First-principles data

Task: estimate the rev-vdW-DF2 result for the reaction W(CH3)* → W* + CH3* on Si-terminated tetragonal WSi2(112) precovered with 14.5 Si per nm² (1.24 nm² cell) (remark: the search may have missed a lower arrangement of the layer).
Answer: W-C distance in the transition state (breaking bond) 2.38 Å, magnitude of the transition state's imaginary frequency (rigid slab) 93 cm-1, net Bader charge on the adsorbate in the transition state -0.13 e and zero-point correction to the forward barrier 0.00 eV